Simulation summary

the reaction CH2C(O)CHC(CH2)O* → CH2C(O)CHC(CH)O* + H* on Co(0001) | rev-vdW-DF2 (remark: this method missed its lab check) | activation barrier relative to the adsorbed reactant: 0.79 eV
B on S's site in free-standing monolayer 1T-SnS2 | r2SCAN+rVV10 (remark: the same atoms are lower as another defect; such values missed their lab check) | charge-state transition level (+2/+1) referenced to the VBM: 0.03 eV | charge-state transition level (+2/+1) under the CBM: 1.92 eV | defect level ε(+2/+1) with respect to the vacuum level: -7.08 eV | charge-state transition level (+1/−1) referenced to the VBM: 1.16 eV | charge-state transition level (+1/−1) under the CBM: 0.79 eV | defect level ε(+1/-1) with respect to the vacuum level: -5.95 eV
gas-phase reaction cyclo[CH2CH2CH2CH2CHCH] → chd + H2, chd: 1,3-cyclohexadiene | ωB97M-V//PBE0-D3(BJ) (remark: not checked against measurements) | reaction enthalpy ΔrH at T = 298 K: 118.2 kJ mol⁻¹
amorphous InGaZnO4 with a low mass density of 4.75 g cm⁻³, O atom (bonded to 3 In and 1 Zn; 3.46 Å from the defect) at an O vacancy (charge 0; the missing O was bonded to 1 In, 1 Ga and 1 Zn; nearest metals In at 1.7 Å, Ga at 1.7 Å, Zn at 2.4 Å, Ga at 3.0 Å and Zn at 3.7 Å) | DFT (r2SCAN) (remark: not checked against measurements; a learned potential made the glass; with the core hole its sign may differ) | initial-state O 1s core-level binding energy shift relative to the O average in the defect-free film: -0.16 eV | defect-induced initial-state shift in the O 1s binding energy of the same atom: -0.15 eV